bismuth tantalum selenide BiTaSe4, free-standing 2D crystal, uniaxial strain of +0.5% in the sheet plane, transverse to the shortest primitive vector by MS2 -> DOS near EF (about ±0.2 eV) 0.277 states/eV per atom
intermetallic PdAuCu2Sn2 (#65) by PET-OMAD-S (machine-learned potential) -> volume per atom 17.0 A^3/atom
InGa2AlO6 (R3), R3 order with 42% unlike pairs by DFT-PBE -> calculated band-gap energy 2.42 eV
Mg6SiSnGe (Imm2), +0.8% biaxial strain in the (010) plane by DFT-PBE (remark: doubtful: the gap is so narrow that the bands may be crossed or inverted) -> calculated band-gap energy 0.07 eV